[DD-PBE0 on HSE06 geometries] wurtzite GaN in P63mc, interstitial Fe, charge +2, spin 2, about Cs symmetry, nucleus: Ga with 4 N at 1.84 to 2.20 Å and 1 Fe at 2.31 Å, 2.31 Å from the atom with the most spin: quadrupole coupling eQVzz/h of ⁶⁹Ga = -56.6 MHz, net spin on the atom (in its Voronoi cell) = -0.006 electrons